DFT results

PBE0-D3(BJ)//ωB97X-D3(BJ) gives the gas-phase ion-pair formation e⁻ + HfH2F → HfHF⁺ + H⁻ + e⁻ (remark: not checked against measurements; a structure keeps a stray imaginary mode) a thermochemical reaction threshold ΔE(0 K) of 9.70 eV.
RPBE//rev-vdW-DF2 predicts that the surface dissociation step N2H4* + * → NH2NH* + H* on Hf/N-terminated HfN(100) (remark: the program warned about an electronic state; the barrier may be too low, as DFT didn't follow the whole path) has an activation energy (E_a) relative to the adsorbed reactant state of 0.72 eV.